At the r²SCAN level, Au on Li's site in ferroelectric LiNbO3 (R3c) shows a shortest Au–O separation, defect charge +4 of 2.00 angstrom, a gold displacement from the lattice site in the +4 charge state of 0.20 angstrom, a shortest Au–O separation, defect charge +2 of 2.02 angstrom, a gold displacement from the lattice site in the +2 charge state of 0.08 angstrom, a shortest Au–O separation, defect charge 0 of 2.13 angstrom and a gold displacement from the lattice site in the 0 charge state of 0.79 angstrom.